Computed values

CrIr2Ru3 in Amm2 by DFT-LDA (remark: doubtful: it includes the strain energy of another functional's geometry) => E_form -0.1 eV/atom
Al5As4Ga2Sb3 in R3m, neutral point defect Sb_As (site 1 of 4), simulation box of 42 atoms by HSE06 hybrid DFT => computed largest energy gap near the Fermi level 0.880 eV, computed energy separation between the highest filled and lowest empty states 0.880 eV